Simulation summary

DD-PBE0 gives low-density a-InGaZnO4 (4.75 g/cm³) with interstitial O (at a site where it rests at charge 0 as a peroxide ion, with O bonded to Ga at 1.86 Å, and O bonded to Zn at 1.97 Å, In at 2.14 Å, Fermi level at the conduction band minimum, against ½O2) (remark: a learned potential made the glass; not checked against measurements, and a related check on crystals missed; a single hole may be bound too weakly; one site in one model) a charged-state formation energy (q = -1) of -0.27 eV.
r²SCAN+rVV10//rev-vdW-DF2 gives adsorbed Al(CH3)2 on Ru(0001) (remark: the same calculation in rev-vdW-DF2 missed its lab check; some starts fell apart, so it may be short-lived) a reaction energy of formation from solid aluminum, gaseous CH4 and gaseous H2 of -0.57 eV.
rev-vdW-DF2 gives adsorbed BO on Mo(321) (remark: this method missed its lab check) an E_form (ref. BH3(g), H2O(g), H2(g)) of -3.21 eV.
RPBE//rev-vdW-DF2 gives Rh(acetylacetonato)2 on (111)-oriented Rh with predeposited Si at an areal density of 15.9 atoms/nm² (1.57 nm² cell, acac: acetylacetonate) (remark: the same calculation in rev-vdW-DF2 missed its lab check on clean surfaces) a ΔE_form (ref. Rh(s), CH4(g), H2O(g), H2(g)) of 12.58 eV.
rev-vdW-DF2 predicts that atomic O on O-precovered Ir(111) (5.0 O/nm²) (1.61 nm² cell) (remark: this method missed its lab check on clean surfaces) has an E_f (vs. H2O(g), H2(g)) of 0.77 eV.
optB88-vdW//rev-vdW-DF2 gives SiBrI adsorbed on Si-terminated tetragonal MoSi2(112) (remark: the same calculation in rev-vdW-DF2 missed its lab check) a formation energy relative to HBr(g), SiH4(g), HI(g) and H2(g) of -2.49 eV.
DD-PBE0 gives Cl on O's site in amorphous In-Ga oxide (In:Ga = 1:2) (at an O site originally bonded to Ga at 1.88 Å, Ga at 1.94 Å, Ga at 2.03 Å, Ga at 2.07 Å, Fermi level at the conduction band minimum, against ½Cl2 and ½O2) (remark: a learned potential made the glass; not checked against measurements; one site in one model; includes a lasting rearrangement of the glass) a charged-state formation energy (q = +1) of 3.83 eV and a charged-state formation energy (q = -1) of 4.04 eV.
DD-PBE0 gives hydrogen interstitial (H_i) in amorphous Ga-Zn oxide with Ga:Zn = 1:5 (mean over sites, Fermi level at the conduction band minimum, against ½H2) (remark: a learned potential made the glass; not checked against measurements; some of its traps are shallow in r2SCAN, and may ionise in a larger cell) a charged-state formation energy (q = -1) of 0.00 eV.